r²SCAN+SOC predicts that a neutral P vacancy (V_P) (next to 4 Ga) in Ga2AlP2Sb (Imm2) (in-plane biaxial strain of -2.25%, (001)-oriented ({001} in the tetragonal setting), supercell size 30 atoms, elemental reference states) (remark: doubtful: it includes the strain energy of another functional's geometry) has a formation enthalpy of 3.47 eV.